Compound & Case & Method & Remark & r(N-H) [Å] & Nitrogen–nitrogen bond length [Å] & Vertical distance above the highest heavy atom of the adsorbate-free surface [Å] \\
\hline
β-Si$_{3}$N$_{4}$(0001) (6.0 NH$_{2}$/nm², 6.0 NH/nm²) & N atom (in C2H10N3Si; bonded to 2 H and N) of the adsorbed product of the step N-SiH(NMe2)2* + N2H4 → N-SiH(NMe2)(NHNH2)* + HNMe2 (earlier: SiH(NMe2)3 binds at N-H and loses NMe2 as HNMe2), adsorption density 0.67 nm⁻² & r2SCAN+rVV10 & the product may have lower forms & 1.02 & 1.44 & 2.0 \\